Calculated properties

HSE06 predicts that cubic RhNiP in F-43m (remark: doubtful: it includes the strain energy of another functional's geometry) has an E_form of -0.75 eV/atom.
HSE06 gives hexagonal AlGa3O4F4 in P-6m2 an E_form of -2.51 eV/atom.